crystal & space group & case & theory & surface energy σ [J m⁻²] \\
\hline
(001) monoclinic TaNO surface & C2/m & 19.2 Å thick layer & MACE-MPA-0 (machine-learned potential) & 0.96 \\
(11$\bar{2}$0) hexagonal Ni$_2$SSe surface & P$\bar{6}$m2 & 5.3 Å thick layer & DFT (PBEsol) & 0.65 \\
β-Ag2Te & P21/c & (010) surface, 4.4 Å film & SevenNet-l3i5 (machine-learned potential) & 0.17 \\
Mn2AlSb & P21 & (100) surface, 14.8 Å film & DFT (PBE) & 0.85 \\